Computed values

When the gas-phase ligand exchange Rh(C2H4)2(acac) + Al(CH3)3 → Rh(C2H4)2(CH3) + Al(acac)(CH3)2 (acac: acetylacetonate) is calculated with ωB97M-V//ωB97X-D3(BJ) (remark: not checked against measurements; one step's saddle wasn't found in DFT; a far lower saddle may exist), the singlet TS enthalpy at 298 K with respect to the isolated reactants (step 2 of 2) is -73.9 kJ/mol.